First-principles data

H2O adsorbed on Ru(0001) precovered with 1.9 chd per nm², 1.59 nm² cell, chd: 1,3-cyclohexadiene
functional: RPBE//rev-vdW-DF2
remark: the same calculation in rev-vdW-DF2 missed its lab check on clean surfaces
Ead (negative = bound): -0.01 eV

interstitial hydrogen in amorphous indium gallium zinc oxide (In:Ga:Zn = 2:2:1)
functional: HSE06 + transition-state theory with r2SCAN prefactors
remark: a learned potential made the glass; the activation energy is too high, to judge by measurements
sample-to-sample spread (σ) of the diffusion activation energy Ea, q = +1, over 100–400 °C: 0.14 eV

amorphous In-Ga-Zn oxide (In:Ga:Zn = 2:1:1), O atom (bonded to 1 In, 1 Ga and 2 Zn; 3.90 Å from the defect) at interstitial H (charge -1; as a hydroxyl; nearest metals Ga at 2.2 Å, Zn at 2.3 Å, In at 2.4 Å, In at 3.0 Å and In at 3.0 Å)
functional: LAK on r2SCAN geometries
remark: such values missed their lab check; a learned potential made the glass; it may ionize in a larger cell; metals trap two of the electrons, and in HSE06 such forms are almost never as stable as charge +1
electric quadrupole coupling constant C_Q of the O-17 nucleus: 3.23 MHz

bilayer of ZrSSe (Se-Zr-S from the bottom) on ZrSe2 in AbC AcB stacking, sites lettered from the bottom, anions in capitals, strained to a common lattice
functional: optB86b-vdW
remark: not checked against measurements
VBM relative to the vacuum level above: -5.513 eV
conduction band minimum relative to the top vacuum level: -5.265 eV

near-interface Ge dangling bond with three Ge back-bonds at SiO2/Ge(001), 1.0 Å into the Ge from interface 2, Fermi level at the VBM of Ge, against H2 molecules
functional: HISS
remark: one site in one model; not checked against measurements
defect formation energy from the H-passivated site, charge state +1: 1.31 eV
defect formation energy from the H-passivated site, charge state 0: 0.94 eV
defect formation energy from the H-passivated site, charge state -1: 1.14 eV

InP (F-43m), ordered alloy with Si on 1 of 8 P sites, neutral In8P7Si cell of symmetry F-43m, in tension along [111], other stresses relaxed
functional: r²SCAN
length of the most stretched In–P bond at 0% tensile strain: 2.569 Å
length of the most stretched In–P bond at 1% tensile strain: 2.580 Å
length of the most stretched In–P bond at 2.5% tensile strain: 2.599 Å
length of the most stretched In–P bond at 5% tensile strain: 2.638 Å
length of the most stretched In–P bond at 7.5% tensile strain: 2.684 Å
length of the most stretched In–P bond at 10% tensile strain: 2.740 Å

reaction 178/5 CuAl(s) + Cu(hfac)2(g) → 61/15 Cu9Al4(s) + 4/3 Al2O3(s) + 19/6 Al4C3(s) + 4 AlF3(s) + 1/2 CH4(g), hfac: hexafluoroacetylacetonate
functional: RPBE//rev-vdW-DF2
remark: this method missed its lab check, putting depositions too far uphill
electronic energy change of the reaction, ΔE: -39.83 eV
Gibbs free energy of reaction at 200 °C and 1 bar partial pressure of each gas: -38.19 eV
Gibbs free energy of reaction at 300 °C and 1 bar partial pressure of each gas: -37.77 eV
Gibbs free energy of reaction at 400 °C and 1 bar partial pressure of each gas: -37.40 eV

a single In adatom at a close-packed step of W(110)
functional: RPBE
remark: the same calculation in r2SCAN+rVV10 missed its lab check on barriers
hop barrier on the terrace at the top of the step: 0.166 eV
step-edge diffusion barrier (hopping along the step's foot): 0.205 eV
step-descent barrier by hopping, from the upper step edge: 0.346 eV
EES (hopping), descent saddle relative to terrace saddle: 0.217 eV